Calculated properties

| Compound | Symmetry | System | Functional | Remark | Result |
|---|---|---|---|---|---|
| orthorhombic TiSi₂ | #70 | Mo dissolved, chemical potentials bounded by the elemental phases or spontaneous vacancy formation, competing compounds not considered | r²SCAN | this method missed its lab check | equilibrium activation energy for diffusion by the Ti vacancy mechanism, relative to its most stable site (Ti-rich limit) 9.28 eV; equilibrium activation energy for diffusion by the Ti vacancy mechanism, relative to its most stable site (Si-rich limit) 7.69 eV |
| atomic Si overlayer on the Co-Si co-terminated (110) face of CoSi₂ | - | supercell area of 1.21 nm² | rev-vdW-DF2 | not checked against measurements; at best metastable in rev-vdW-DF2 | average formation energy per adsorbate with respect to SiH₄ and H₂ gases, 16.5 adsorbates/nm² -0.24 eV |
| TiBr₂(a) → TiBr(a) + Br(a) on TiN(100)-N/Ti | - | - | RPBE//rev-vdW-DF2 | - | activation barrier relative to the adsorbed reactant 1.35 eV |
| the aqueous equilibrium [Zn(C2H4NO2)(H2O)4]⁺ ⇌ [Zn(C2H4NO2)(OH)(H2O)3] + H⁺ | - | ligand, in any protonation state: glycinate | ωB97M-V/SMD//B3LYP-D4 with 12 explicit outer waters plus a DLPNO-CCSD(T) correction found without them | the same calculation in ωB97M-V/SMD missed its lab check; the method's mean absolute error on like measurements is 1.9 log units | acid dissociation exponent at 25 °C 9.6 |
| neutral Si atom interacting with a neutral V atom in vacuum | - | lowest state found, impact parameter b = 0, vs. E_cm | scalar-relativistic CCSD(T) | not checked against measurements | distance of closest approach r_0 at E = 1 eV 1.706 Å; distance of closest approach r_0 at E = 3 eV 1.600 Å; distance of closest approach r_0 at E = 10 eV 1.400 Å; distance of closest approach r_0 at E = 30 eV 1.166 Å; distance of closest approach r_0 at E = 100 eV 0.917 Å; distance of closest approach r_0 at E = 300 eV 0.673 Å |
| silanol-terminated SiO₂(101) in the α-cristobalite structure, α_OH = 4.9 OH/nm² (single silanols only) | - | reaction O-H* + Hf(NEtMe)4 → O-Hf(NEtMe)3* + HNEtMe (first ligand exchange), 1.63 nm² supercell | r2SCAN+rVV10 | not checked against measurements; other bonds change too | E(separated products) − E(separated reactants) -2.66 eV; E(adsorbed products) − E(separated reactants), before desorption -2.96 eV; E_des (product) 0.29 eV |
| exchange reaction ScCl₃(g) + Zn(C₂H₅)₂(g) → Sc(C₂H₅)Cl₂(g) + Zn(C₂H₅)Cl(g) | - | - | ωB97M-V//ωB97X-D3(BJ) | not checked against measurements | H(products) − H(reactants) at 298 K 32.3 kJ mol⁻¹; Gibbs free energy change for the reaction at 100 °C and 1 bar 28.8 kJ mol⁻¹; Gibbs free energy change for the reaction at 200 °C and 1 bar 27.8 kJ mol⁻¹; Gibbs free energy change for the reaction at 300 °C and 1 bar 26.8 kJ mol⁻¹; Gibbs free energy change for the reaction at 400 °C and 1 bar 25.7 kJ mol⁻¹ |
| grain-boundary P in bcc Mo, S3 (112)[11̄0] symmetric tilt boundary | - | substitutional at the most open Mo site, one solute per 0.73 nm² | r²SCAN | this method missed its lab check | segregation energy relative to a substitutional site in bulk Mo (negative = favorable segregation) -0.16 eV |
| amorphous InGaZnO4 | - | In atom (bonded to 5 O at 2.06 to 2.26 Å), defect-free, quenched sample 7 | HSE06 on r2SCAN geometries | such values missed their lab check, which had only other elements; a learned potential made the glass; the sign means little, as η is near 1 | nuclear quadrupole interaction constant C_Q(¹¹⁵In) 275 MHz |
| the reaction CH3C(CH)C(CH2)CH3* + O* → CH3C(C)C(CH2)CH3* + OH* on Ru(10-15) | - | - | rev-vdW-DF2 | this method missed its lab check | barrier height from the separately adsorbed reactants 1.03 eV |
| first transition state in the aqueous cleavage of the Si-N bond of SiH(NH2)2-NHSiH3 (a cluster model of hydrogen-rich nitride or polysilazane) by H3PO4 | - | 3 further explicit waters, etchant at 1 mol/L, associative path; at this point: Si-O forms | ωB97M-V/SMD//B3LYP-D4 | - | Wiberg bond order between the central Si and the leaving N 0.85; IAO net charge q(Si) of the central atom 1.49 e; leaving-nitrogen IAO charge -1.17 e; WBI of the forming Si–O bond 0.16 |
| cubic Al₂Ca | #227 | - | r²SCAN | not checked against measurements | Schottky formation energy per f.u. (isolated vacancies) 4.15 eV; E_f of an antisite pair at infinite separation 3.35 eV; Al Frenkel pair formation energy for well-separated defects 4.36 eV; Ca Frenkel pair formation energy for well-separated defects 6.64 eV |
| tetragonal TiAlN₂ | #141 | platinum substituting for aluminum (Pt(Al)), atomically ordered alloy | RPBE on r2SCAN geometries | not checked against measurements | E_sol(Pt), μ_Pt = E_bulk(Pt), μ_Al = E_bulk(Al) 5.32 eV |
| neutral K atom interacting with a neutral Co atom in vacuum | - | lowest electronic state found, classical scattering, repulsive part of the potential, vs. center-of-mass energy | scalar-relativistic r2SCAN | not checked against measurements | σ_MT(E = 100 eV) 2.98 Å²; σ_MT(E = 300 eV) 1.80 Å²; σ_MT(E = 1000 eV) 0.974 Å²; σ_MT(E = 3000 eV) 0.470 Å² |
| a-GaZnO (Ga:Zn = 1:2) | - | O vacancy (charge +1; the missing O was bonded to 3 Ga; nearest metals Ga at 1.6 Å, Ga at 1.9 Å, Ga at 2.4 Å, Zn at 3.5 Å and Zn at 3.7 Å) | r²SCAN | not checked against measurements; a learned potential made the glass; this form is never the stable one in HSE06 | root-mean-square width of the entire electron spin resonance spectrum arising from indium, gallium and hydrogen hyperfine interactions 48.8 mT; rms width of the whole ESR spectrum from In, Ga and H hyperfine coupling with the dominant nucleus omitted 33.4 mT; unpaired-spin participation ratio relative to the cell size (about 160 atoms) 0.055 |
| 3C-SiC | #216 | boron substituting for carbon (B(C)), 3C polytype, charge 0, spin 1/2, about C1 symmetry, nucleus: B with 4 Si at 1.92 to 2.02 Å, part of the defect and with the most spin | DD-PBE0 on HSE06 geometries | - | isotropic hyperfine parameter a for ¹¹B 8.71 MHz; A_dip(¹¹B) (A∥ = A_iso + 2A_dip) 21.7 MHz; C_Q(¹¹B) 2.12 MHz; Voronoi spin population of the atom 0.308 electrons |
| polar orthorhombic (Pca21) ZrO₂ with Tm on 18.8% of the cation sites and compensating vacancies on 4.69% of the O sites | - | zero stress, one Zr₂₆Tm₆O₆₁ special quasirandom structure (SQS) | HSE06 | not checked against measurements; the polar phase is strongly distorted | VRH bulk modulus 187 GPa; isotropic aggregate shear modulus, (G_V + G_R)/2 82 GPa |
| Ti4/MoS₂ monolayer, freestanding, with 1 in 16 top S atoms vacant | - | before reaction with the surface | r2SCAN+rVV10 | this method missed its lab check; rests on an intact structure that is metastable against reacting with the surface; the flat form isn't level | energy of the heaped or upright form less the flat-lying form 0.98 eV |
| elementary step *O₃ → *O₂ + *O on Ir(111) in the presence of 1.2 adsorbed MeCp per nm² | - | supercell area of 1.61 nm² | optB88-vdW//rev-vdW-DF2 | the same calculation in rev-vdW-DF2 missed its lab check on clean surfaces' barriers; an adsorbed state may be short-lived; it may split as it lands; no saddle, as the path falls straight to the products; the top lies below the separated reactants or products | proposed-path barrier height above the adsorbed initial state -0.03 eV |
| NH₂ adsorbed on silicon (100)-(2×1) terminated with one H per dimer atom | - | intact molecule, surface coverage 0.85 nm^-2 | r2SCAN+rVV10 | at best metastable, as a reacted form is lower in r2SCAN+rVV10; a bond of the surface opens | d_min(N_ads-Si_surf) 1.73 Å; largest N-H bond length change upon adsorption -0.016 Å |
| zinc-blende GaAs | - | germanium substituting for gallium (Ge(Ga)), in the q = +1 charge state | PBEsol | - | diagonal element of the isotropic on-site force-constant matrix of Ge 10.8 eV/Å² |
| dissociation of cyclo[CH₂CH₂CH₂CHCH]* into cyclo[CH₂CH₂CHCHCH]* and H* on the Si-terminated (011) surface of MnP-type RhSi (axes b < a < c) | - | - | optB88-vdW//rev-vdW-DF2 | not checked against measurements | reaction energy with each species adsorbed separately 0.06 eV |
| neutral Lu atom interacting with a neutral Bi atom in vacuum | - | lowest state identified, negative values mean the bismuth end is negative | scalar-relativistic r2SCAN | - | dipole moment at R = 0.45 Å -2.53 D; dipole moment at R = 0.5 Å -2.18 D; dipole moment at R = 0.6 Å -5.63 D; dipole moment at R = 0.7 Å -5.79 D; dipole moment at R = 0.8 Å -5.20 D; dipole moment at R = 0.9 Å -5.13 D |
| (OH + H)/Ge(100)-(2×1) (one pair per dimer, all OH on one side of the row) | - | Si atom (in C3H9Si; bonded to 3 C, and to O of the surface) of the adsorbed product of the step O-H* + SiMe3(NMe2) → O-SiMe3* + HNMe2, adsorbed at a surface density of 0.78 × 10¹⁴ per cm² | r2SCAN ΔSCF on r2SCAN+rVV10 geometries | not checked against measurements; the product may have lower forms | Si 2p3/2 XPS chemical shift vs. Si bonded to N and 3 C in gas-phase DMATMS -0.71 eV; initial-state part of the Si 2p3/2 shift (relative to Si bonded to N and 3 C in gaseous SiMe3(NMe2)) 0.52 eV; final-state (screening) part of the Si 2p3/2 shift (relative to Si bonded to N and 3 C in gaseous SiMe3(NMe2)) -1.23 eV |